Calculated properties

* hexagonal titanium iron nitride (Ti2FeN) (space group P6_3/mmc): HSE12s net magnetization 0.31 μ_B/atom
* Cs2Cu2ZrTe4 (space group P1): revPBE0 calculated electronic band gap 1.62 eV
* trigonal calcium rhodium oxide (CaRh2O6) (space group P-31m), using the SrRh2O6 cell parameters: PBEsol+SOC net magnetization 0.26 μ_B/atom
* tetragonal Ti-Ta-Al compound Ti2TaAl (space group P4/mmm): HSE (remark: doubtful: it includes the strain energy of another functional's geometry) formation energy per atom -0.23 eV atom⁻¹